Calculations on AlB2-type chromium diboride in P6/mmm with PBEsol+DMFT yield a largest lasting moment of a d shell in the paramagnet of 1.055 μB and a largest instantaneous moment of a d shell of 2.146 μB.
With PBEsol+DMFT, we obtain for CaYNi$_2$As$_2$ in P$\bar{3}$m1 a largest lasting moment of a d shell in the paramagnet of 0.065 μB and a largest instantaneous moment of a d shell of 0.944 μB.
Calculations on TaMnPt$_2$ in P4/mmm with PBEsol+DMFT yield a largest lasting moment of a d shell in the paramagnet of 2.105 μB and a largest instantaneous moment of a d shell of 2.751 μB.
With PBEsol+DMFT, we obtain for Ta substituting for Zr in ZrV2Ga4 in I4/mmm (1 in 4) a largest lasting moment of a d shell in the paramagnet of 0.266 μB and a largest instantaneous moment of a d shell of 1.905 μB.
Calculations on MnCo$_2$Ge in P4/mmm with PBEsol+DMFT yield a largest lasting moment of a d shell in the paramagnet of 3.359 μB and a largest instantaneous moment of a d shell of 3.547 μB.
With PBEsol+DMFT, we obtain for a Mn substitutional on Ni (next to 12 Ni) in Pd$_3$Ni$_5$ in R$\bar{3}$m (20% Mn) a largest lasting moment of a d shell in the paramagnet of 3.446 μB and a largest instantaneous moment of a d shell of 3.635 μB.
Calculations on the (101) face of Mg$_3$RhAg$_2$ in P4/mmm (9.1 Å film) with PBEsol+DMFT yield a largest lasting moment of a d shell in the paramagnet of 0.038 μB, a largest instantaneous moment of a d shell of 0.932 μB and a mass enhancement of the quasiparticles of 1.033.
With PBEsol+DMFT, we obtain for a Ti substitutional on Al in chalcopyrite silver aluminum ditelluride (25% Ti) a largest lasting moment of a d shell in the paramagnet of 1.087 μB and a largest instantaneous moment of a d shell of 1.668 μB.
Calculations on the (100) face of sodium iron trifluoride in Pnma (8.5 Å film) with PBEsol+DMFT yield a largest lasting moment of a d shell in the paramagnet of 3.919 μB and a largest instantaneous moment of a d shell of 3.929 μB.
Calculations on PdNi$_2$ in P$\bar{3}$m1 with PBEsol+DMFT yield a largest lasting moment of a d shell in the paramagnet of 0.541 μB, a largest instantaneous moment of a d shell of 1.062 μB and a mass enhancement of the quasiparticles of 2.723.
Calculations on Fe$_2$NiAl$_3$ in P4/mmm with PBEsol+DMFT yield a largest lasting moment of a d shell in the paramagnet of 0.463 μB and a largest instantaneous moment of a d shell of 1.674 μB.
Calculations on CrPt in P4/mmm with PBEsol+DMFT (remark: not the ground state) yield a largest lasting moment of a d shell in the paramagnet of 1.541 μB, a largest instantaneous moment of a d shell of 2.559 μB and a mass enhancement of the quasiparticles of 2.809.
Calculations on O substituting for S (3-fold site) in V4AlS8 in F-43m (12.5% O) with PBEsol+DMFT (remark: doubtful: the result may owe much to the strain of another method's geometry) yield a largest lasting moment of a d shell in the paramagnet of 1.152 μB and a largest instantaneous moment of a d shell of 2.057 μB.
Calculations on HfTaRu2 in Fm-3m with PBEsol+DMFT yield a largest lasting moment of a d shell in the paramagnet of 0.140 μB, a largest instantaneous moment of a d shell of 1.486 μB and a mass enhancement of the quasiparticles of 1.125.
Calculations on neutral antisite Mn on the As sublattice (next to 3 Mn and 6 Nb) in NbMnAs in P$\bar{6}$2m (27-atom cell) with PBEsol+DMFT (remark: not the ground state) yield a largest lasting moment of a d shell in the paramagnet of 2.295 μB and a largest instantaneous moment of a d shell of 2.870 μB.
Calculations on Zr$_4$CoP in P4/mcc with PBEsol+DMFT yield a largest lasting moment of a d shell in the paramagnet of 0.125 μB and a largest instantaneous moment of a d shell of 1.451 μB.
With PBEsol+DMFT, we obtain for a neutral Ti-on-Sr antisite in Sr2ZrTiO6 in C2/m (30-atom cell) a largest lasting moment of a d shell in the paramagnet of 0.985 μB and a largest instantaneous moment of a d shell of 1.373 μB.
Calculations on Fe3Co2 in I4/mmm with PBEsol+DMFT yield a largest lasting moment of a d shell in the paramagnet of 2.270 μB and a largest instantaneous moment of a d shell of 2.590 μB.
Calculations on a Cd substitutional on Mn in Cs$_2$MnF$_5$ in P4/mmm (1 in 4) with PBEsol+DMFT (remark: not the ground state) yield a largest lasting moment of a d shell in the paramagnet of 3.900 μB and a largest instantaneous moment of a d shell of 3.960 μB.
Calculations on VIr$_2$Te$_3$Se$_3$ in Cm with PBEsol+DMFT yield a largest lasting moment of a d shell in the paramagnet of 2.236 μB and a largest instantaneous moment of a d shell of 2.666 μB.
With PBEsol+DMFT, we obtain for Fe$_3$AlSi$_2$ in P4/mmm a largest lasting moment of a d shell in the paramagnet of 0.153 μB, a largest instantaneous moment of a d shell of 1.575 μB and a mass enhancement of the quasiparticles of 1.294.
With PBEsol+DMFT, we obtain for an In substitutional on Al (site 2 of 3) in RuCo$_2$Ni$_3$Al$_6$ in P2/m (16.7% In) a largest lasting moment of a d shell in the paramagnet of 0.296 μB and a largest instantaneous moment of a d shell of 1.361 μB.
With PBEsol+DMFT, we obtain for W substituting for Ti in Ti4Cu3O12 in Im-3 (1 in 8) a largest lasting moment of a d shell in the paramagnet of 0.511 μB and a largest instantaneous moment of a d shell of 0.882 μB.
With PBEsol+DMFT, we obtain for Mn$_3$Ge in Pm$\bar{3}$m a largest lasting moment of a d shell in the paramagnet of 1.922 μB and a largest instantaneous moment of a d shell of 2.610 μB.